Calculated properties

interstitial O near the interface of SiO2 on 4H-SiC(11-20), 1.7 Å into the 4H-SiC from interface 2, bonded to 3 Si at charge +2, bonded to 1 C + 1 Si at charge -2; TASK (remark: one site in one model; shallow levels aren't counted; includes a wider rearrangement of the stack; the defect moves or rebonds away from this site); q(E_F = E_VBM), 4H-SiC 2 e; equilibrium charge state at E_F = E_C in 4H-SiC -2 e
O interstitial near the Al2O3/4H-SiC(0001) interface, d = 5.0 Å into 4H-SiC, interface 2, 4H-SiC (000-1) (C face)/Al2O3, q = +2: bonded to 1 C + 2 Si, q = -2: bonded to 3 Si; hybrid DFT (HSE06) (remark: one site in one model; shallow levels aren't counted; involves a charge that breaks a bond of the interface's own); q(E_F = E_VBM), 4H-SiC 1 e; equilibrium charge state at E_F = E_C in 4H-SiC -2 e